Calculated properties

At the PBE level, the neutral point defect V_Mg in rutile-type MgF₂ (24-atom host supercell, F-rich regime) shows a defect formation energy of 1.97 eV.
According to LDA, the neutral point defect Si_Sb in La₃Si₃Sb (space group P6̄m2) (calculated in a cell of 28 atoms) has a density of states within about 0.4 eV of the Fermi energy of 0.530 states/eV per atom.